First-principles data

- amorphous In-Ga oxide (In:Ga = 2:1), O atom (neighbours Ga at 1.89 Å (which has 6 O), In at 2.23 Å (6 O), In at 2.26 Å (6 O), In at 2.28 Å (4 O); 3.51 Å from the defect) at an O vacancy (charge 0; the missing O was bonded to 2 In and 2 Ga; nearest metals In at 1.7 Å, Ga at 1.7 Å, In at 2.1 Å, Ga at 2.9 Å and Ga at 3.6 Å), 1 eV broadening, energy scale calibrated to ZnO's measured peak: r2SCAN with half a core hole (remark: such values missed their lab check; a learned potential made the glass; includes a lasting rearrangement of the glass) onset energy of the oxygen K-edge NEXAFS spectrum at the 0.25 Mb level 531.36 eV, center of gravity of the O K-edge absorption from 528 to 548 eV 538.62 eV, energy position of peak 1 of 3 in the O K-edge X-ray absorption near-edge structure 534.2 eV, photon energy of O K-edge absorption peak 2 of 3 537.6 eV, energy position of peak 3 of 3 in the O K-edge absorption spectrum 539.8 eV
- amorphous indium gallium oxide with an atomic In:Ga ratio of 1:5, O atom (neighbours Ga at 1.88 Å (which has 4 O), Ga at 1.91 Å (5 O), Ga at 2.07 Å (5 O)), pristine, quenched model 3, 1 eV broadening, energies calibrated against the measured ZnO peak: LAK with a full core hole on r2SCAN geometries (remark: such values missed their lab check; a learned potential made the glass) onset energy of the oxygen K-edge NEXAFS spectrum at the 0.25 Mb level 532.35 eV, center of gravity of the O K-edge absorption from 528 to 548 eV 538.52 eV, energy position of peak 1 of 3 in the O K-edge X-ray absorption near-edge structure 534.4 eV, photon energy of O K-edge absorption peak 2 of 3 540.1 eV, energy position of peak 3 of 3 in the O K-edge absorption spectrum 545.2 eV